{"compound": "ScInN2", "space_group": "R3m", "method": "DFT-PBE", "hole effective mass mh* harmonically averaged over directions [m_e]": 0.934}
{"compound": "Na3LiH4", "space_group": "Pm-3m", "method": "r2SCAN+D3(BJ)-ATM", "hole effective mass mh* harmonically averaged over directions [m_e]": 1.058, "modulus of rigidity (Hill average) [GPa]": 25.84, "Hill-averaged Young's modulus [GPa]": 59.25, "maximum zone-centre vibrational frequency of the computational cell [cm-1]": 970.4}
{"compound": "H2CdO2", "space_group": "P-3m1", "method": "PBEsol+D3(BJ)", "hole effective mass mh* harmonically averaged over directions [m_e]": 1.052}
{"compound": "Ga4AlSb2As3", "space_group": "Cm", "method": "DFT-r2SCAN", "hole effective mass mh* harmonically averaged over directions [m_e]": 0.115, "energy of mixing ΔE_mix (reference states: Ga4AlSb5 and Ga4AlAs5, both in space group Imm2) [meV atom⁻¹]": 21.68}
{"compound": "Pb2Ge2SSeTe2", "space_group": "Pmm2", "method": "DFT-PBE", "remark": "doubtful: the gap is so narrow that the bands may be inverted", "hole effective mass mh* harmonically averaged over directions [m_e]": 0.159}
{"compound": "YScAl2Ga2N6", "space_group": "Pmm2", "method": "DFT-PBE", "hole effective mass mh* harmonically averaged over directions [m_e]": 0.483}
{"compound": "SnPt2S2Se4", "space_group": "C2", "method": "r2SCAN+D3(BJ)", "hole effective mass mh* harmonically averaged over directions [m_e]": 0.689}
{"compound": "Na3SbO4", "space_group": "P2/c", "method": "DFT-PBE", "remark": "doubtful", "hole effective mass mh* harmonically averaged over directions [m_e]": 3.322}
{"compound": "LaSi2NbO8", "space_group": "I-4m2", "method": "DFT-PBEsol", "remark": "doubtful", "hole effective mass mh* harmonically averaged over directions [m_e]": 1.285}
{"compound": "2H-WTe2", "system": "two-dimensional (2D) nanosheet, 4 ML", "method": "rVV10", "remark": "doubtful", "hole effective mass mh* harmonically averaged over directions [m_e]": 0.415}
{"compound": "AuSbO4", "space_group": "C2/c", "method": "DFT-PBEsol", "remark": "doubtful", "hole effective mass mh* harmonically averaged over directions [m_e]": 4.495}
{"compound": "BiSbSeTe2", "space_group": "P21/m", "system": "sheet, 2 layers", "method": "r2SCAN+rVV10", "hole effective mass mh* harmonically averaged over directions [m_e]": 0.422}
{"compound": "Mg2CdPbF8", "space_group": "I4/mmm", "method": "DFT (LDA)", "hole effective mass mh* harmonically averaged over directions [m_e]": 2.485}
{"compound": "HfSSe", "space_group": "P2/m", "system": "two-dimensional (2D) nanosheet, 3 ML", "method": "r2SCAN+D3(BJ)", "hole effective mass mh* harmonically averaged over directions [m_e]": 0.209}
{"compound": "ScGaAlInO6", "space_group": "R3", "method": "DFT-r2SCAN", "remark": "doubtful", "hole effective mass mh* harmonically averaged over directions [m_e]": 2.000}
{"compound": "InGaSe2", "space_group": "Cm", "method": "DFT-r2SCAN", "hole effective mass mh* harmonically averaged over directions [m_e]": 0.213}